DFT results

Compound	System	Functional	Remark	Result
α-cristobalite SiO2(101) with 4.9 Q3 silanols (single Si-OH) per nm²	reaction O-Ru(EtCp)* + O3 → O-Ru(EtCpO3)* (oxidant's insertion; following O-H* + Ru(EtCp)(dmpd) → O-Ru(EtCp)* + Hdmpd; the grafted Ru is bonded to one O and one OH of the surface; dmpd = 2,4-dimethylpentadienyl), 1.63 nm² surface cell	rev-vdW-DF2//r2SCAN+rVV10	not checked against measurements	reaction energy (from the separated reactants to the product) -0.83 eV
dissociation of adsorbed CH3CHCH3 into CH3CCH3* and H* on Si-terminated t-WSi2(112) (tetragonal)	-	rev-vdW-DF2	not checked against measurements	reaction energy (each species adsorbed separately) 0.54 eV
CNH* → NH* + C* on Ru(0001)	-	r2SCAN+rVV10//rev-vdW-DF2	not checked against measurements	reaction energy (each species adsorbed separately) -1.12 eV
CHOH* → CH* + OH* on Al/Co-terminated CoAl(110)	-	r2SCAN+rVV10//rev-vdW-DF2	not checked against measurements; the slab's lower magnetic state isn't used	reaction energy (each species adsorbed separately) -1.54 eV
*Al(CH3)2 + *TaF5 → *Al(CH3)2F + *TaF4 on Al-terminated Al3Ta(110)	-	r2SCAN+rVV10//rev-vdW-DF2	this method puts whole depositions too far uphill	reaction energy (each species adsorbed separately) -0.80 eV
bare Cu(111)	reaction Ru(tmm)(CO)3 → Ru(tmm)(CO)2* + CO* (Ru(tmm)(CO)3 = tricarbonyl(trimethylenemethane)ruthenium) at a full inhibitor layer of butanethiol (bound by BuSH → C4H9S* + ½ H2; 6.1 per nm²), less one molecule per cell,, 1.48 nm² cell	rev-vdW-DF2//r2SCAN+rVV10	not checked against measurements; the inhibitors move aside, over an unknown barrier	reaction energy (from the separated reactants to the adsorbed products) 2.59 eV
bare Mo(110)	reaction HfCp(OMe)3 → C8H13HfO3* + H* (by C-H scission; HfCp(OMe)3 = (cyclopentadienyl)trimethoxohafnium), 1.12 nm² cell	RPBE//r2SCAN+rVV10	not checked against measurements	reaction energy (from the separated reactants to the adsorbed products) -0.15 eV
WCl4(a) → WCl3(a) + Cl(a) on the W(110) facet	-	RPBE//rev-vdW-DF2	this method puts whole depositions too far uphill	reaction energy (each species adsorbed separately) -0.84 eV
the reaction Sc(acac)* → Sc(CH3C(O)CHC(CH2)O)* + H* on Al/Sc-terminated Al3Sc(111)	acac: acetylacetonate	rev-vdW-DF2	this method puts whole depositions too far uphill	reaction energy (each species adsorbed separately) -0.04 eV
H-precovered 4H-SiC(0001) surface with bilayer steps, bare only where the reaction needs open sites	reaction CH3* + H* → CH4(g) (recombinative desorption) at an atom of a step's edge and the lower terrace's nearest (C-CH3 and Si-H), 2.62 nm² surface cell	rev-vdW-DF2//r2SCAN+rVV10	not checked against measurements; a state with two lone dangling bonds may have a lower, spin-polarized form	reaction energy (to the separated products) 2.49 eV; reaction energy (to the adsorbed products, before desorption) 2.34 eV; desorption energy of the gaseous product 0.15 eV
decomposition of adsorbed cyclo[C(CH2CH3)(SiH)CHCHCHCH] to surface-bound ethylcyclopentadienyl and SiH on the silicon-terminated (011) face of IrSi (lattice constants b < a < c)	-	r2SCAN+rVV10//rev-vdW-DF2	not checked against measurements	reaction energy (each species adsorbed separately) 0.16 eV
TiCl4* + AlCl2* ⟶ AlCl3* + TiCl3* step at the Al-terminated γ-TiAl (110) slab	-	rev-vdW-DF2	this method puts whole depositions too far uphill	reaction energy (each species adsorbed separately) 0.31 eV
bare C54-TiSi2(001)	reaction MoCl5 → MoCl4* + Cl* at a full inhibitor layer of pyridine (bound by pyridine → C5H4N* + H*; 3.8 per nm²), less one molecule per cell,, 1.57 nm² cell	r2SCAN+rVV10	not checked against measurements; other bonds change too; the inhibitors move aside, over an unknown barrier; the slab has a lower form	reaction energy (from the separated reactants to the adsorbed products) -5.52 eV
a-Al2O3 with an OH site density of 7.2 sites/nm²	reaction [C4H10O3Si]H* + MoO2Cl2 → [C4H10O3Si]MoO2Cl* + HCl at a full inhibitor layer of butyltrihydroxysilane (bound by Si(nBu)(OH)3 + OH* → SiC4H11O3* + H2O; 3.6 per nm²), 1.11 nm² supercell	rev-vdW-DF2//r2SCAN+rVV10	not checked against measurements; one patch of a glass that a learned potential made; the slab has a lower form	reaction energy (from the separated reactants to the separated products) 0.06 eV
H-terminated Si(110)	reaction GaCl3(g) + H* → GaCl2* + HCl(g) (exchange with a surface group; the two bonds swap partners) at a surface Si atom, 1.25 nm² surface cell	RPBE//r2SCAN+rVV10	not checked against measurements; other bonds change too	reaction energy (from the separated reactants to the separated products) 0.59 eV; reaction energy (from the separated reactants to the adsorbed products, before desorption) 0.77 eV; desorption energy of the gaseous product -0.18 eV
the reaction HCOO* → HCO* + O* on Co(0001)	-	r2SCAN+rVV10//rev-vdW-DF2	not checked against measurements	reaction energy (each species adsorbed separately) 0.22 eV
amorphous MoO3 with 4.1 OH/nm² (model of the native oxide on Mo)	reaction O-H* + MoO2(acac)2 → O-MoO2(acac)* + Hacac (MoO2(acac)2 = bis(acetylacetonato)dioxomolybdenum), 1.46 nm² supercell	r2SCAN+rVV10	not checked against measurements; one patch of a glass that a learned potential made	reaction energy (from the separated reactants to the adsorbed products) -1.12 eV
reaction Ni(dmap)2* → Ni(dmap)* + dmap* on Ni-terminated δ-Ni2Si(100) (axes b < a < c)	dmap: 1-dimethylamino-2-propoxide	optB88-vdW//rev-vdW-DF2	this method puts whole depositions too far uphill	reaction energy (each species adsorbed separately) -1.76 eV
the reaction CuCl* → Cu* + Cl* on Al-terminated θ-CuAl2(001) precovered with 15.7 Al per nm²	1.46 nm² cell	r2SCAN+rVV10//rev-vdW-DF2	this method puts whole depositions too far uphill; the surface itself rearranges; an adsorbed state may be short-lived; it may split as it lands	reaction energy (each species adsorbed separately) -0.46 eV
decomposition SiF3I* → SiF3* + I* over Si-terminated PtSi(011), indexed with b < a < c	-	r2SCAN+rVV10//rev-vdW-DF2	not checked against measurements	reaction energy (each species adsorbed separately) -1.73 eV
β-Si3N4(0001) surface with OH and NH densities of 6.0 and 6.0 nm⁻², respectively	reaction O-H* + Hf(NMe2)4 → O-Hf(NMe2)3* + HNMe2 (Hf(NMe2)4 = tetrakis(dimethylamido)hafnium) at a full inhibitor layer of bis(dimethylamino)dimethylsilane (bound by SiMe2(NMe2)2 + H* → SiC4H12N* + C2H7N; 2.0 per nm²), less one molecule per cell,, 1.50 nm² supercell	optB88-vdW//r2SCAN+rVV10	not checked against measurements; the slab has a lower form	reaction energy (from the separated reactants to the adsorbed products) -1.96 eV
elementary step *NO → *N + *O on the Al/Ni-terminated (110) surface of NiAl	-	rev-vdW-DF2	not checked against measurements	reaction energy (each species adsorbed separately) -2.55 eV
amorphous SiOₓ with x = 1.75 (modelled as Si40O70)	reaction Si-O + HF → Si-F + H-O of one molecule with one Si-O bond, lowest found in a search over such bonds	r2SCAN+rVV10	this method missed its lab check on reaction energies; the glass is a bond-switching model	reaction energy (from the free gas and the empty glass, negative if favourable) -1.02 eV
reaction RhH(PF3)4* → RhH(PF3)3* + PF3* on Si-terminated MnP-type RhSi(011) (axes b < a < c)	-	RPBE//rev-vdW-DF2	this method puts whole depositions too far uphill	reaction energy (each species adsorbed separately) -1.55 eV
Zr2Al2O7 (amorphous)	reaction Al-O + HF → Al-F + H-O of one molecule with one Al-O bond, one site chosen for a low-lying TS, bond length 1.75 Å, attacked Al neighbors: 4 O, leaving O neighbors: 2 Al + 1 Zr, angles to the bond: 108°, 112°	r2SCAN on r2SCAN+rVV10 geometries	the same calculation in r2SCAN+rVV10 missed its lab check on reaction energies; a learned potential made the glass; other bonds change too; the search is unsure in glasses with a metal; the molecule falls apart with no barrier; the attacked bond doesn't fully break	reaction energy (from the free gas and the empty glass, negative if favourable) -0.86 eV
elementary step *SiO → *O + *Si on the Al/Ir-terminated (110) surface of IrAl	-	RPBE//rev-vdW-DF2	not checked against measurements; a pose that displaces a surface atom is lower	reaction energy (each species adsorbed separately) 0.57 eV
CH3CH2OH(a) → CH3CH2O(a) + H(a) on the Ir(111) facet	-	r2SCAN+rVV10//rev-vdW-DF2	not checked against measurements	reaction energy (each species adsorbed separately) 0.02 eV
reaction HiPr-amd* → iPr-amd* + H* on Ni/Si-terminated NiSi(111)	HiPr-amd: N,N'-diisopropylacetamidine, iPr-amd: N,N'-diisopropylacetamidinate	r2SCAN+rVV10//rev-vdW-DF2	not checked against measurements	reaction energy (each species adsorbed separately) -0.43 eV
the reaction cyclo[CH(SiCl2)CHCHCHCH]* → (Cp)* + SiCl2* on Si-terminated Mo3Si(110)	-	rev-vdW-DF2	not checked against measurements	reaction energy (each species adsorbed separately) 0.47 eV
the reaction RhH(CO)* → Rh(CO)* + H* on Rh(111)	-	rev-vdW-DF2	this method puts whole depositions too far uphill	reaction energy (each species adsorbed separately) 0.02 eV
the reaction Rh(acac)2* + H* → Rh(acac)* + Hacac* on Al/Rh-terminated RhAl(110)	Hacac: acetylacetone (enol), acac: acetylacetonate	optB88-vdW//rev-vdW-DF2	this method puts whole depositions too far uphill	reaction energy (each species adsorbed separately) 0.06 eV
m-HfO2(001) surface hydroxylated with 7.6 bridge-bonded OH per nm²	reaction O-H* + (O)2Hf(NMe2)2* → (O)3Hf(NMe2)* + HNMe2 (later ligand exchange; following O-H* + Hf(NMe2)4 → O-Hf(NMe2)3* + HNMe2 and then O-H* + O-Hf(NMe2)3* → (O)2Hf(NMe2)2* + HNMe2; the grafted Hf is bonded to three O of the surface), 1.06 nm² surface cell	RPBE//r2SCAN+rVV10	not checked against measurements; may be largely strain	reaction energy (to the separated products) -0.89 eV; reaction energy (to the adsorbed products, before desorption) -1.10 eV; desorption energy of the gaseous product 0.21 eV